At the PW91 level, orthorhombic MoW2TaN4 (#38) (remark: doubtful: it includes the strain energy of another functional's geometry) shows an enthalpy of formation of -0.47 eV/atom.
According to GGA-PBE, orthorhombic SnHf2O6 (#71) (remark: doubtful: it includes the strain energy of another functional's geometry) has an enthalpy of formation of -2.76 eV/atom.
According to GGA-PBE, monoclinic Ni3PtGe2Si2 (#6) has an enthalpy of formation of -0.44 eV/atom.
According to SevenNet-0 (machine-learned potential), tetragonal Sn3PbBa2O9 (#123) has an enthalpy of formation of -1.95 eV/atom.
According to GGA-PBEsol, Pb6ZnS7 (R-3m) has an enthalpy of formation of -0.53 eV/atom.
According to MACE-MPA-0 (machine-learned potential), a sheet of MoZrTiS6 has an enthalpy of formation of -1.11 eV/atom.
According to MACE-MPA-0+D3(BJ) (machine-learned potential), monoclinic Al2In3As5 (#8) has an enthalpy of formation of -0.26 eV/atom.
According to revPBE, orthorhombic VMnS4 (#65) (remark: doubtful: it includes the strain energy of another functional's geometry) has an enthalpy of formation of -0.38 eV/atom.
According to GGA-PBE, orthorhombic MoHf3N4 (#44) (remark: doubtful: it includes the strain energy of another functional's geometry) has an enthalpy of formation of -1.48 eV/atom.
At the r²SCAN level, rhombohedral PbB2SnO6 (#148) shows an enthalpy of formation of -2.18 eV/atom.
At the revPBE level, orthorhombic ZnMg3Se4 (#65) (remark: doubtful: it includes the strain energy of another functional's geometry) shows an enthalpy of formation of -1.03 eV/atom.
According to GGA-PBEsol, trigonal W2S3Te (#156) (remark: doubtful: it includes the strain energy of another functional's geometry) has an enthalpy of formation of -0.67 eV/atom.